Simulation summary

* HfIr2LaSc (No. 119): DFT-r2SCAN bulk modulus 123 GPa